DFT results

Within r2SCAN+rVV10, Ti4Ni5Ag3Al4 (space group P-43m) (remark: doubtful) is found to have a mixing energy relative to TiAg₂Al and TiNi₂Al in the Fm-3m structure of 61.65 meV atom⁻¹.